the reaction MoCl* → Mo* + Cl* on Mo(321) precovered with 16.2 Si per nm², 1.11 nm² cell by harmonic transition-state theory on rev-vdW-DF2 (remark: this method missed its lab check on clean surfaces' barriers; the surface itself rearranges; the layer rearranges into a higher form than its reference, and a lower one may exist) → common logarithm of the rate constant of the back reaction in s⁻¹ per site, at 300 °C and unit coverages 8.6
decomposition of adsorbed SiCl<sub>3</sub>OC(CH<sub>3</sub>)(CHC(CH<sub>3</sub>)(O)) to adsorbed SiCl<sub>2</sub>OC(CH<sub>3</sub>)(CHC(CH<sub>3</sub>)(O)) and adsorbed Cl on the Ru/Si-terminated (110) face of RuSi in the CsCl structure by harmonic transition-state theory on optB88-vdW//rev-vdW-DF2 (remark: the same calculation in rev-vdW-DF2 missed its lab check on barriers) → common logarithm of the rate constant of the back reaction in s⁻¹ per site, at 300 °C and unit coverages -2.3, reactive sticking coefficient at 300 °C (log10) -3.1